compound; case; method; remark; ¹¹⁵In quadrupole coupling C_Q (eQV_zz/h) [MHz]
amorphous InGaZnO4 of low density (5.24 g/cm³); "In atom (bonded to 5 O; 3.52 Å from the defect) at an O vacancy holding one H (charge -1; as H on metal; the missing O was bonded to 2 In and 1 Ga; nearest metals Ga at 1.8 Å, In at 2.2 Å, In at 2.5 Å, Ga at 3.2 Å and In at 3.5 Å)"; HSE06 on r2SCAN geometries; "such values missed their lab check, which had only other elements; a learned potential made the glass; metals trap two of the electrons, and in HSE06 such forms are almost never as stable as charge +1; includes a lasting rearrangement of the glass; the sign means little, as η is near 1"; 178